Relaxed structures from a DFT study of an As vacancy near the interface of HfO2 on GaAs(110)

They can include metastable forms and reference structures, such as a clean host or a free molecule. Learned potentials proposed many of the starting structures, and made any amorphous part.

A periodic cell (As47Ga48H4Hf39O78, charge -1), relaxed in r2SCAN:
216
Lattice="11.3358 0 0 0 12.0234 0 -0.0142 0.5917 27.5038" pbc="T T T"
As 7.043 0.114 0.002
Ga 8.208 2.278 0.093
As 1.23 0.105 0.308
As 6.888 4.371 0.288
As 1.308 4.039 0.44
Ga 2.814 2.044 0.454
Ga 8.687 10.37 0.468
Ga 8.506 6.154 0.631
Ga 2.638 10.149 0.573
As 1.253 8.086 0.708
As 7.331 8.306 0.66
Ga 2.597 6.043 0.791
Ga 5.833 0.167 2.209
As 9.803 2.156 2.216
Ga 0.006 0.205 2.414
As 4.282 2.097 2.442
Ga 5.649 4.152 2.42
As 4.295 10.216 2.377
Ga 11.307 4.059 2.479
As 4.297 6.183 2.505
Ga 5.688 8.211 2.511
As 9.943 6.112 2.577
As 9.943 10.225 2.558
Ga 11.245 8.176 2.703
Ga 8.502 2.119 4.329
As 7.061 0.13 4.368
As 1.42 0.167 4.448
As 1.452 4.107 4.448
As 7.056 4.106 4.447
Ga 2.86 10.194 4.419
Ga 2.91 2.116 4.486
Ga 2.846 6.14 4.504
Ga 8.462 6.107 4.523
As 7.087 8.151 4.514
Ga 8.482 10.18 4.512
As 1.454 8.162 4.567
As 9.912 2.121 6.375
Ga 5.67 12.14 6.395
As 4.249 2.105 6.537
Ga 0.022 4.107 6.451
Ga 5.667 4.102 6.487
As 4.256 6.114 6.515
As 9.922 6.11 6.493
Ga 0.001 8.125 6.545
Ga 5.657 8.135 6.501
As 4.235 10.144 6.457
As 9.933 10.138 6.497
Ga 0.011 12.154 6.481
Ga 8.504 2.11 8.4
As 7.105 12.108 8.381
As 1.427 4.094 8.467
As 7.065 4.094 8.505
Ga 2.844 6.099 8.538
Ga 8.506 6.084 8.502
As 1.419 8.092 8.536
As 7.089 8.11 8.494
Ga 2.798 10.132 8.473
Ga 8.525 10.105 8.507
As 1.386 12.136 8.53
Ga 2.843 2.088 8.577
Ga 5.625 12.12 10.326
As 9.919 2.097 10.419
Ga 0.083 4.061 10.512
Ga 5.609 4.06 10.518
As 9.907 6.037 10.513
Ga 5.618 8.134 10.461
As 4.183 10.124 10.48
As 9.998 10.065 10.499
As 4.201 2.055 10.63
As 4.241 6.103 10.557
Ga 0.017 8.018 10.558
Ga 0.019 12.126 10.607
As 7.228 12.077 12.203
Ga 8.421 2.246 12.348
Ga 8.327 6.083 12.414
As 1.601 3.935 12.465
As 6.995 8.135 12.464
Ga 8.58 10.015 12.467
Ga 2.714 10.08 12.504
As 6.899 4.096 12.592
As 1.44 7.996 12.569
Ga 2.932 5.998 12.684
As 1.406 12.154 12.663
Ga 3.212 1.879 13.035
Ga 5.76 11.223 13.818
As 9.98 2.317 14.241
Ga 0.015 4.48 14.191
As 9.696 6.236 14.393
Ga 11.175 8.19 14.414
Ga 5.592 8.087 14.519
As 3.916 10.053 14.601
As 9.79 10.188 14.642
Ga 11.138 12.228 14.598
Ga 5.599 3.889 14.834
As 4.241 6.056 14.799
H 8.964 2.269 15.368
O 1.099 5.038 15.545
O 6.27 11.919 15.501
H 6.587 8.472 15.665
Hf 4.715 1.269 15.766
O 7.138 4.316 16.025
O 0.378 8.063 16.316
O 0.119 0.81 16.456
Hf 8.378 5.788 16.742
Hf 1.6 6.328 16.848
O 3.249 1.465 17.068
O 8.651 8.007 17.207
O 9.184 3.993 17.312
Hf 10.214 9.192 17.292
O 6.027 1.402 17.353
O 6.548 6.442 17.438
Hf 6.961 11.536 17.429
O 3.268 7.585 17.63
O 2.564 10.785 17.561
Hf 10.495 2.508 17.653
Hf 7.13 3.042 17.66
O 2.941 5 17.741
O 8.822 10.778 17.669
O 5.183 3.879 17.849
O 8.707 1.51 17.88
Hf 1.381 12.322 17.947
Hf 4.68 6.044 18.042
O 1.217 2.574 18.142
O 0.322 5.664 18.146
O 5.631 10.249 18.124
Hf 3.292 3.123 18.388
Hf 3.647 9.45 18.424
O 11.234 10.588 18.63
O 8.744 6.087 18.761
Hf 7.422 7.677 18.963
O 10.656 8.079 19.026
O 10.959 1.064 19.119
O 5.292 7.763 19.304
O 7.241 11.932 19.427
Hf 9.362 11.88 19.407
O 7.217 3.376 19.682
O 10.51 3.556 19.674
Hf 10.569 6.099 19.679
O 2.076 0.797 19.858
O 2.096 9.145 19.858
O 4.429 2.194 20.018
O 4.9 5.266 20.008
O 7.763 9.347 19.96
O 2.319 3.813 20.069
O 4.109 10.483 20.213
Hf 0.799 2.468 20.415
Hf 0.12 9.329 20.355
Hf 6.229 10.534 20.477
O 7.256 6.86 20.839
O 8.976 1.345 20.897
Hf 8.857 3.467 20.924
Hf 5.571 3.509 20.983
O 10.087 10.781 21.044
O 0.688 6.418 21.096
Hf 3.538 0.612 21.208
O 9.43 5.368 21.232
Hf 5.254 6.863 21.245
O 3.278 7.124 21.463
Hf 2.298 5.209 21.576
O 10.076 8.127 21.612
O 5.46 12.129 21.554
Hf 3.095 9.225 21.711
O 5.271 8.903 21.851
O 0.226 1.3 22.038
O 0.924 3.737 22.12
O 7.267 4.359 22.148
O 1.114 9.013 22.23
O 4.138 4.307 22.27
O 7.533 10.907 22.299
O 2.916 1.895 22.559
Hf 8.172 6.296 22.589
O 3.067 11.115 22.566
O 5.958 2.329 22.692
Hf 9.164 9.644 22.657
Hf 9.706 0.892 22.762
O 9.374 3.006 22.836
Hf 0.212 7.311 23.039
O 5.882 6.536 23.176
O 7.739 8.31 23.305
O 1.807 5.948 23.402
Hf 6.299 12.276 23.35
O 10.005 6.105 23.608
Hf 0.969 2.433 23.721
O 10.045 11.16 23.754
Hf 5.804 8.69 23.883
O 3.523 8.877 23.937
O 7.952 1.147 23.992
Hf 4.246 3.049 23.958
Hf 7.635 3.184 23.99
O 10.218 8.642 24.14
O 5.561 10.634 24.302
O 4.614 0.977 24.47
O 7.834 5.351 24.491
Hf 3.438 11.41 24.55
O 10.726 1.458 24.555
O 1.732 12.457 24.672
O 2.44 3.229 24.831
O 4.022 5.052 24.817
O 0.197 4.246 24.881
O 5.953 3.553 24.992
Hf 5.835 5.711 25.175
O 0.857 7.314 25.159
Hf 2.039 5.266 25.282
O 0.94 9.894 25.322
Hf 9.83 5.117 25.361
Hf 11.292 11.696 25.361
O 5.686 7.653 25.54
Hf 2.535 8.567 25.647
O 8.836 3.389 25.785
Hf 10.7 8.602 26.034
O 3.402 10.334 26.314
O 3.086 6.799 26.421
O 9.728 6.801 26.563
O 9.985 10.463 26.574
H 3.87 2.613 26.817
H 6.412 8.836 26.971

A periodic cell (As47Ga48H4Hf39O78, charge -1), relaxed in r2SCAN:
216
Lattice="11.3358 0 0 0 12.0234 0 -0.0142 0.5917 27.5038" pbc="T T T"
As 7.054 0.107 0.019
Ga 8.21 2.269 0.104
As 1.257 0.106 0.296
As 6.897 4.374 0.277
Ga 2.845 2.047 0.442
As 1.336 4.038 0.442
Ga 8.702 10.371 0.496
Ga 8.514 6.154 0.638
Ga 2.672 10.156 0.569
As 1.298 8.083 0.719
As 7.346 8.309 0.657
Ga 2.635 6.03 0.8
Ga 5.861 0.18 2.234
As 9.826 2.172 2.204
Ga 0.035 0.222 2.41
As 4.31 2.113 2.427
Ga 5.675 4.171 2.422
As 4.319 10.235 2.385
Ga 11.329 4.077 2.48
As 4.326 6.202 2.514
Ga 5.712 8.233 2.522
As 9.966 6.132 2.572
As 9.971 10.245 2.572
Ga 11.273 8.196 2.714
Ga 8.532 2.151 4.324
As 1.45 0.2 4.441
As 7.092 0.163 4.392
As 1.481 4.144 4.44
As 7.09 4.143 4.436
Ga 2.894 10.23 4.439
Ga 2.938 2.151 4.468
Ga 8.492 6.149 4.524
Ga 2.876 6.179 4.519
As 7.118 8.189 4.519
Ga 8.515 10.215 4.537
As 1.484 8.201 4.577
Ga 5.713 0.164 6.438
As 9.951 2.17 6.352
Ga 0.047 4.168 6.442
Ga 0.044 0.174 6.479
As 4.287 2.155 6.503
Ga 5.696 4.159 6.474
As 4.287 6.178 6.529
As 9.957 6.174 6.484
Ga 5.7 8.189 6.52
As 4.278 10.194 6.478
As 9.96 10.189 6.525
Ga 0.041 8.19 6.566
Ga 8.552 2.163 8.38
As 1.476 4.187 8.434
As 7.142 12.169 8.437
Ga 2.857 2.162 8.514
As 7.117 4.157 8.467
Ga 8.544 6.157 8.495
As 7.12 8.176 8.52
Ga 2.871 10.204 8.522
As 1.435 12.184 8.514
Ga 2.875 6.196 8.565
As 1.446 8.199 8.567
Ga 8.561 10.171 8.555
As 10.052 2.174 10.329
Ga 5.702 12.217 10.428
As 4.255 2.151 10.514
Ga 0.165 4.151 10.488
Ga 5.654 4.168 10.466
As 9.982 6.141 10.476
Ga 5.645 8.233 10.499
As 4.275 6.191 10.585
Ga 0.035 8.142 10.598
As 4.231 10.227 10.557
As 9.923 10.18 10.62
Ga 0.055 12.159 10.577
Ga 8.528 2.279 12.186
Ga 8.406 6.299 12.348
As 7.126 4.238 12.404
As 7.073 0.345 12.451
As 1.671 3.966 12.456
As 6.98 8.272 12.52
As 1.493 8.02 12.591
Ga 8.405 10.252 12.608
Ga 2.815 10.093 12.655
As 1.432 12.123 12.652
Ga 3.208 1.827 12.801
Ga 3.013 6.011 12.763
Ga 5.554 1.389 14.147
Ga 0.024 4.484 14.142
As 10.031 2.325 14.163
As 9.708 6.246 14.363
Ga 11.193 8.2 14.402
Ga 11.133 12.201 14.536
Ga 5.94 3.897 14.576
Ga 5.6 8.213 14.595
As 9.788 10.189 14.673
As 4.478 5.957 14.812
As 3.798 9.851 14.794
H 8.941 2.324 15.22
O 1.12 5.091 15.463
O 6.162 12.016 15.538
H 6.611 8.463 15.771
O 7.226 4.068 16.114
O 0.361 8.058 16.335
O 0.08 0.693 16.435
Hf 4.308 11.836 16.576
Hf 8.449 5.606 16.71
Hf 1.568 6.316 16.826
O 9.651 4.063 17.041
O 3.013 1.268 17.201
O 8.662 7.895 17.198
Hf 10.202 9.105 17.317
Hf 7.173 11.703 17.279
Hf 10.401 2.32 17.438
O 6.558 6.26 17.447
O 8.44 1.46 17.508
O 5.719 1.17 17.619
O 3.239 7.48 17.608
O 2.691 10.806 17.612
Hf 6.759 2.825 17.668
O 2.861 4.917 17.683
O 5.387 10.504 17.716
O 8.934 10.747 17.716
O 5.004 3.789 17.776
Hf 4.636 5.935 17.92
Hf 1.27 12.24 18.011
O 1.04 2.496 18.143
O 0.381 5.682 18.19
Hf 3.134 3.032 18.328
Hf 3.696 9.278 18.442
O 8.726 5.917 18.738
O 11.319 10.466 18.691
Hf 7.426 7.548 18.884
O 10.758 0.979 19.055
O 10.554 7.979 19.076
O 5.275 7.771 19.201
O 7.259 11.823 19.387
Hf 9.335 11.684 19.548
O 7.124 3.239 19.644
O 10.389 3.541 19.689
Hf 10.534 5.95 19.669
O 2.125 9.06 19.836
O 7.685 9.297 19.809
O 1.936 0.75 19.911
O 4.311 2.183 20.01
O 2.204 3.769 20.024
O 4.911 5.229 19.954
O 4.204 10.348 20.168
Hf 0.656 2.454 20.383
Hf 0.135 9.17 20.368
Hf 6.277 10.501 20.56
O 7.25 6.845 20.812
O 8.92 1.261 20.929
Hf 8.755 3.41 20.912
Hf 5.489 3.479 20.966
O 0.639 6.414 21.088
O 10.107 10.629 21.088
Hf 3.469 0.621 21.202
Hf 5.252 6.82 21.201
O 9.38 5.3 21.261
O 3.277 7.071 21.432
Hf 2.242 5.176 21.542
O 5.409 12.127 21.539
O 10.026 8.062 21.695
Hf 3.109 9.171 21.701
O 5.276 8.843 21.847
O 0.156 1.285 22.037
O 0.867 3.707 22.099
O 7.191 4.339 22.112
O 4.066 4.273 22.243
O 1.127 8.938 22.228
O 7.514 10.862 22.274
O 3.05 11.074 22.518
O 2.879 1.87 22.573
Hf 8.152 6.271 22.575
O 5.903 2.316 22.696
Hf 9.173 9.588 22.736
Hf 9.658 0.89 22.815
O 9.305 2.981 22.831
O 5.848 6.51 23.149
Hf 0.19 7.264 23.068
O 7.72 8.283 23.337
Hf 6.24 12.271 23.342
O 1.773 5.897 23.38
O 9.971 6.078 23.629
Hf 0.935 2.417 23.71
O 10.012 11.151 23.79
Hf 5.777 8.649 23.88
O 3.508 8.851 23.925
O 7.892 1.124 24.006
Hf 4.206 3.032 23.959
Hf 7.583 3.172 23.993
O 10.232 8.617 24.193
O 5.532 10.606 24.26
O 4.576 0.943 24.463
O 7.792 5.322 24.472
Hf 3.403 11.367 24.521
O 10.706 1.45 24.577
O 1.709 12.429 24.637
O 2.401 3.209 24.827
O 3.991 5.034 24.786
O 0.164 4.234 24.892
O 5.908 3.528 25.004
Hf 5.803 5.687 25.172
O 0.875 7.285 25.169
Hf 2.016 5.251 25.283
O 0.95 9.879 25.328
Hf 9.795 5.092 25.372
Hf 11.292 11.678 25.38
O 5.66 7.624 25.54
Hf 2.546 8.542 25.662
O 8.799 3.363 25.767
Hf 10.725 8.582 26.088
O 3.416 10.32 26.296
O 3.104 6.771 26.416
O 9.739 6.782 26.57
O 10.009 10.443 26.604
H 3.883 2.625 26.786
H 6.431 8.86 26.964

A periodic cell (As47Ga48H4Hf39O78, net moment 1 μB), relaxed in r2SCAN:
216
Lattice="11.3358 0 0 0 12.0234 0 -0.0142 0.5917 27.5038" pbc="T T T"
As 7.045 0.118 0
Ga 8.211 2.272 0.112
As 1.241 0.112 0.301
As 6.896 4.374 0.283
Ga 2.824 2.055 0.436
As 1.309 4.047 0.428
Ga 8.691 10.379 0.485
Ga 8.498 6.169 0.626
Ga 2.654 10.16 0.574
As 1.285 8.085 0.712
As 7.332 8.325 0.652
Ga 2.618 6.031 0.797
Ga 5.84 0.194 2.208
As 9.81 2.183 2.207
Ga 0.014 0.235 2.409
As 4.289 2.126 2.418
Ga 5.654 4.179 2.415
As 4.302 10.249 2.376
Ga 11.304 4.093 2.468
As 4.31 6.212 2.503
Ga 5.692 8.246 2.507
As 9.943 6.147 2.562
As 9.954 10.257 2.561
Ga 11.25 8.207 2.7
Ga 8.507 2.165 4.321
As 1.424 0.22 4.438
As 7.069 0.178 4.366
As 1.457 4.16 4.422
As 7.069 4.157 4.425
Ga 2.862 10.249 4.415
Ga 2.914 2.167 4.455
Ga 2.85 6.193 4.495
Ga 8.465 6.164 4.51
As 7.093 8.205 4.504
Ga 8.489 10.23 4.517
As 1.461 8.216 4.558
Ga 5.68 0.186 6.397
As 9.92 2.189 6.357
Ga 0.021 4.183 6.417
As 4.242 10.22 6.447
Ga 0.016 0.198 6.473
As 4.26 2.176 6.491
Ga 5.669 4.176 6.451
As 4.263 6.193 6.501
As 9.93 6.19 6.469
Ga 0.007 8.206 6.536
Ga 5.661 8.216 6.489
As 9.937 10.211 6.502
Ga 8.512 2.184 8.38
As 1.437 4.189 8.414
As 7.089 4.186 8.449
As 7.108 12.192 8.394
As 1.397 0.194 8.516
Ga 2.84 2.175 8.507
Ga 2.834 6.203 8.511
Ga 8.497 6.198 8.463
As 1.421 8.206 8.53
As 7.09 8.219 8.483
Ga 2.824 10.227 8.47
Ga 8.542 10.207 8.525
As 9.959 2.201 10.376
Ga 0.071 4.193 10.432
Ga 5.58 4.165 10.399
As 9.935 6.181 10.443
Ga 5.657 12.227 10.363
As 4.207 2.158 10.534
As 4.251 6.219 10.521
Ga 0.009 8.178 10.547
Ga 5.626 8.255 10.454
As 4.189 10.238 10.494
As 9.955 10.213 10.566
Ga 0.051 12.231 10.607
Ga 8.484 2.225 12.304
Ga 8.403 6.255 12.346
As 7.119 12.22 12.345
As 1.572 4.079 12.369
As 7.059 4.193 12.36
As 7.008 8.245 12.454
Ga 2.705 10.211 12.519
Ga 2.907 6.12 12.607
As 1.431 8.116 12.564
Ga 8.497 10.182 12.553
As 1.453 0.277 12.685
Ga 3.249 2.127 12.925
Ga 5.41 12.221 14.049
Ga 0.01 4.53 14.121
As 10.028 2.349 14.226
Ga 5.905 4.577 14.436
As 9.664 6.25 14.411
Ga 11.164 8.211 14.411
Ga 5.66 8.275 14.509
As 4.066 10.134 14.483
Ga 11.151 12.228 14.589
As 9.789 10.21 14.695
As 4.232 6.229 14.756
H 8.98 2.357 15.322
O 1.169 5.11 15.414
O 6.446 11.602 15.605
H 6.618 8.417 15.73
O 7.038 4.181 15.897
O 0.402 8.032 16.315
O 0.071 0.733 16.497
Hf 4.401 11.873 16.622
Hf 8.359 5.664 16.756
Hf 1.539 6.272 16.848
O 8.671 7.898 17.223
O 3.09 1.257 17.275
O 9.036 3.839 17.311
Hf 10.248 9.085 17.328
O 5.873 1.229 17.402
O 6.538 6.301 17.435
Hf 7.257 11.642 17.364
O 2.751 10.78 17.523
Hf 10.389 2.352 17.618
Hf 6.928 2.904 17.586
O 3.228 7.493 17.634
O 8.539 1.333 17.662
O 2.879 4.924 17.714
O 5.088 3.796 17.791
O 5.401 10.508 17.827
O 8.988 10.669 17.816
O 0.186 5.522 18.026
Hf 4.634 5.948 18.001
Hf 1.309 12.223 18.013
O 1.091 2.484 18.174
Hf 3.21 3.019 18.353
Hf 3.711 9.293 18.492
O 0.078 10.445 18.669
O 8.716 5.976 18.768
Hf 7.414 7.589 18.941
O 10.659 7.951 19.047
O 10.822 0.959 19.11
O 5.276 7.769 19.23
O 7.264 11.814 19.477
O 7.154 3.231 19.63
Hf 9.343 11.712 19.592
O 10.425 3.481 19.665
Hf 10.55 5.947 19.651
O 1.969 0.712 19.927
O 2.159 9.066 19.864
O 7.709 9.29 19.889
O 4.356 2.142 20.001
O 2.262 3.751 20.041
O 4.932 5.228 19.958
O 4.196 10.376 20.231
Hf 0.725 2.422 20.418
Hf 0.173 9.173 20.368
Hf 6.281 10.497 20.62
O 7.247 6.833 20.831
Hf 8.778 3.403 20.914
O 8.94 1.267 20.957
Hf 5.533 3.448 20.951
O 0.679 6.389 21.038
O 10.139 10.621 21.084
Hf 3.497 0.586 21.225
O 9.414 5.292 21.233
Hf 5.256 6.783 21.268
O 3.288 7.065 21.443
Hf 2.266 5.162 21.552
O 5.43 12.119 21.596
O 10.053 8.047 21.672
Hf 3.131 9.165 21.748
O 5.294 8.819 21.871
O 0.177 1.278 22.065
O 0.888 3.7 22.102
O 7.22 4.34 22.103
O 4.121 4.294 22.228
O 1.143 8.925 22.232
O 7.533 10.858 22.324
O 2.904 1.876 22.561
Hf 8.181 6.264 22.58
O 3.054 11.069 22.564
O 5.936 2.318 22.696
Hf 9.197 9.58 22.73
Hf 9.675 0.895 22.848
O 9.326 2.992 22.838
Hf 0.206 7.253 23.062
O 5.877 6.502 23.183
O 7.747 8.269 23.335
O 1.782 5.89 23.377
Hf 6.263 12.273 23.393
O 9.996 6.058 23.618
Hf 0.948 2.42 23.734
O 10.03 11.145 23.793
Hf 4.231 3.047 23.949
Hf 5.807 8.65 23.907
O 3.534 8.819 23.936
O 7.917 1.136 24.034
Hf 7.607 3.182 24.002
O 10.257 8.605 24.175
O 5.538 10.605 24.291
O 4.593 0.963 24.48
O 7.817 5.324 24.478
O 10.714 1.452 24.597
Hf 3.414 11.393 24.555
O 1.72 12.453 24.66
O 2.43 3.218 24.82
O 4.012 5.045 24.784
O 0.185 4.223 24.887
O 5.926 3.53 25.006
Hf 5.823 5.683 25.201
O 0.885 7.282 25.162
Hf 2.036 5.254 25.286
O 0.96 9.883 25.323
Hf 9.821 5.09 25.38
Hf 11.302 11.676 25.394
O 5.689 7.623 25.56
Hf 2.553 8.544 25.667
O 8.818 3.372 25.78
Hf 10.729 8.582 26.082
O 3.418 10.322 26.308
O 3.112 6.773 26.42
O 9.737 6.792 26.562
O 10.008 10.437 26.597
H 3.868 2.631 26.787
H 6.413 8.892 26.962

A periodic cell (As47Ga48H4Hf39O78, net moment 1 μB), relaxed in r2SCAN:
216
Lattice="11.3358 0 0 0 12.0234 0 -0.0142 0.5917 27.5038" pbc="T T T"
Ga 8.207 2.309 0.109
As 1.23 0.13 0.306
As 6.888 4.405 0.285
Ga 2.804 2.076 0.425
As 1.287 4.069 0.411
Ga 8.678 10.411 0.461
Ga 8.486 6.203 0.606
As 7.316 8.359 0.638
Ga 2.636 10.171 0.577
As 1.259 8.11 0.707
Ga 2.59 6.059 0.789
Ga 5.818 0.223 2.198
As 9.789 2.208 2.199
Ga 11.321 0.258 2.4
As 4.267 2.155 2.405
Ga 11.278 4.122 2.444
Ga 5.629 4.21 2.395
As 4.284 10.276 2.372
As 4.287 6.242 2.485
As 9.92 6.177 2.548
Ga 5.671 8.274 2.487
As 9.925 10.284 2.548
Ga 11.223 8.236 2.685
Ga 8.472 2.188 4.3
As 1.395 0.246 4.425
As 7.032 0.204 4.366
Ga 2.88 2.195 4.426
As 1.428 4.189 4.395
As 7.041 4.183 4.402
Ga 2.832 10.275 4.397
Ga 2.819 6.225 4.463
Ga 8.433 6.191 4.484
As 1.43 8.246 4.544
As 7.061 8.231 4.489
Ga 8.453 10.258 4.496
As 9.882 2.211 6.333
Ga 5.636 0.207 6.396
Ga 11.308 0.221 6.447
Ga 5.633 4.206 6.415
Ga 11.315 4.207 6.375
As 9.895 6.218 6.442
As 4.197 10.244 6.436
As 4.225 2.205 6.458
As 4.23 6.22 6.463
Ga 5.623 8.248 6.468
Ga 11.304 8.233 6.511
As 9.894 10.238 6.485
Ga 8.466 2.2 8.346
As 7.046 0.2 8.413
Ga 2.778 2.197 8.439
As 1.381 4.214 8.373
As 7.068 4.219 8.393
Ga 8.455 6.242 8.424
Ga 2.763 10.242 8.448
As 1.347 0.217 8.498
Ga 2.797 6.22 8.457
As 1.37 8.213 8.509
As 7.05 8.257 8.46
Ga 8.5 10.251 8.508
Ga 11.262 4.23 10.325
As 4.197 2.197 10.425
As 9.871 2.213 10.359
Ga 5.617 4.197 10.36
As 9.82 6.209 10.44
Ga 5.591 8.254 10.434
Ga 5.599 12.205 10.404
As 4.21 6.222 10.452
Ga 11.282 8.193 10.518
As 4.144 10.233 10.461
As 9.943 10.245 10.534
Ga 0.027 0.264 10.603
Ga 8.377 2.239 12.288
As 1.345 4.263 12.278
As 7.135 12.16 12.346
Ga 8.26 6.19 12.355
As 6.959 8.229 12.445
As 6.876 4.147 12.457
Ga 2.79 6.238 12.484
As 1.363 8.226 12.529
Ga 8.529 10.127 12.534
Ga 2.748 10.283 12.513
Ga 2.963 2.417 12.562
As 1.485 0.36 12.7
Ga 4.717 3.916 13.739
As 9.934 2.28 14.176
Ga 11.187 4.453 14.174
Ga 5.796 11.776 14.279
As 9.561 6.249 14.377
Ga 11.137 8.163 14.428
Ga 5.543 8.073 14.452
As 4.064 10.049 14.498
As 4.046 6.114 14.605
Ga 11.177 12.247 14.615
As 9.825 10.207 14.677
H 8.931 2.293 15.31
O 1.036 4.899 15.463
H 6.436 8.248 15.728
O 6.653 11.183 15.881
O 0.395 7.94 16.293
O 7.38 3.609 16.373
O 0.167 0.73 16.485
Hf 8.425 5.21 16.632
Hf 1.683 6.162 16.726
Hf 4.48 11.683 16.751
O 9.996 4.097 16.927
O 3.098 1.116 17.271
O 8.395 8.504 17.312
O 6.58 6.135 17.38
Hf 10.388 9.155 17.353
O 5.699 1.012 17.459
O 3.017 4.742 17.508
Hf 7.354 10.337 17.508
Hf 10.606 2.376 17.577
O 3.298 7.349 17.555
O 2.777 10.65 17.567
O 9.269 10.89 17.809
Hf 6.837 2.478 17.883
O 5.291 10.13 17.877
O 5.163 3.696 17.957
Hf 4.708 5.775 18.034
Hf 1.381 12.148 18.04
O 8.778 1.671 18.124
O 1.211 2.488 18.206
O 0.667 5.704 18.294
Hf 3.287 2.901 18.353
O 8.877 5.974 18.491
Hf 3.624 9.095 18.527
O 0.298 10.302 18.538
Hf 7.41 7.383 18.827
O 10.541 7.987 19.045
O 11.01 0.921 19.186
O 5.24 7.578 19.211
O 7.203 11.689 19.268
O 7.351 9.252 19.516
Hf 9.22 12.051 19.504
Hf 10.638 5.944 19.604
O 10.517 3.547 19.708
O 7.171 3.238 19.798
O 2.076 0.704 19.927
O 2.132 8.962 19.923
O 2.368 3.748 20.042
O 4.915 5.181 20.04
O 4.433 2.097 20.059
O 4.144 10.37 20.26
Hf 0.804 2.433 20.408
Hf 0.122 9.21 20.363
Hf 6.206 10.495 20.608
O 7.29 6.854 20.793
O 10.046 10.662 20.917
Hf 5.535 3.438 21.037
Hf 8.838 3.473 20.961
O 8.869 1.343 21.051
O 0.664 6.408 21.092
O 9.394 5.386 21.166
Hf 5.282 6.799 21.241
Hf 3.524 0.578 21.271
Hf 2.303 5.177 21.542
O 3.32 7.075 21.478
O 5.476 12.158 21.582
O 10.059 8.111 21.661
O 5.316 8.837 21.849
Hf 3.114 9.168 21.777
O 0.207 1.313 22.065
O 0.951 3.722 22.105
O 7.26 4.371 22.169
O 1.114 8.991 22.246
O 4.115 4.284 22.311
O 7.513 10.825 22.267
O 2.929 1.873 22.613
Hf 8.194 6.31 22.586
O 3.096 11.07 22.617
Hf 9.222 9.646 22.691
O 5.967 2.332 22.765
Hf 9.726 0.959 22.878
O 9.389 3.067 22.89
Hf 0.22 7.28 23.049
O 5.918 6.531 23.174
O 7.776 8.311 23.31
O 1.819 5.933 23.379
Hf 6.303 12.284 23.391
O 10.011 6.083 23.593
Hf 0.992 2.456 23.737
O 10.077 11.185 23.753
Hf 5.836 8.667 23.89
O 3.556 8.808 23.942
O 7.954 1.151 24.038
Hf 4.257 3.062 24.016
Hf 7.631 3.212 24.021
O 10.25 8.641 24.162
O 5.571 10.62 24.293
O 4.65 0.975 24.515
O 7.849 5.361 24.503
O 10.757 1.487 24.617
Hf 3.455 11.425 24.59
O 1.755 12.471 24.695
O 4.039 5.068 24.833
O 2.447 3.245 24.858
O 0.211 4.255 24.863
O 5.964 3.564 25.045
Hf 5.856 5.715 25.205
O 0.878 7.306 25.161
Hf 2.053 5.291 25.275
O 0.963 9.905 25.325
Hf 9.848 5.118 25.369
Hf -0.007 11.703 25.401
O 5.726 7.656 25.553
Hf 2.551 8.567 25.655
O 8.849 3.404 25.804
Hf 10.717 8.61 26.058
O 3.425 10.331 26.324
O 3.109 6.812 26.428
O 9.732 6.818 26.554
O 9.999 10.475 26.578
H 3.867 2.628 26.792
H 6.393 8.927 26.953
As 7.019 0.747 27.5
